formula & case & functional & result \\
\hline
reactant complex of the gas-phase insertion WH2Cp2 + GeH2 → WH(GeH3)Cp2 & singlet & ωB97X-D3(BJ) & d(W–H) for the bond broken by the reaction 1.75 Å; MBO of the W–H bond that breaks in the reaction 0.63; r(W–Ge) for the bond made in the reaction 3.06 Å; MBO(W–Ge) for the bond formed during the reaction 0.49; r(Ge–H) for the bond made in the reaction 1.90 Å; MBO(Ge–H) for the bond formed during the reaction 0.27 \\
homogeneous gas reaction in which WH$_3$(O)F and AlH$_3$ swap ligands to yield WH$_4$(O) and AlH$_2$F & - & ωB97X-D3(BJ) & length of the newly formed W–H bond in the first product 1.78 Å; Mayer bond order of the new W-H bond in the first product 0.95; q_W (Hirshfeld, product 1) 0.59 e; Al-F distance (new bond, second product) 1.66 Å; Mayer's bond order for the new aluminum-fluorine bond in the second-listed product 1.08; partial atomic charge of aluminum in the second product (Hirshfeld method) 0.61 e \\
reactant complex of the gas-phase protolysis WHCp2I + HI → WCp2I2 + H2 & singlet & ωB97X-D3(BJ) & d(W–H) for the bond broken by the reaction 1.70 Å; MBO of the W–H bond that breaks in the reaction 0.82; d(H–I) for the bond broken by the reaction 1.64 Å; MBO of the H–I bond that breaks in the reaction 0.87; r(W–I) for the bond made in the reaction 4.40 Å; MBO(W–I) for the bond formed during the reaction 0.06 \\